DFT results

Mn_4 cluster on the clean RuO2(110) surface, lowest-energy structure found, unreacted with the surface by RPBE (remark: the same calculation in r2SCAN+rVV10 missed its lab check; rests on an intact structure that is metastable against reacting with the surface; the slab's magnetism may be an artefact) -> binding energy per atom against isolated adatoms (positive if bound) -0.12 eV, energy to detach one atom as an isolated adatom -0.11 eV, binding energy per atom against free atoms (positive if bound) 3.04 eV, energy to split into adsorbed clusters of 2 and 2 atoms 0.21 eV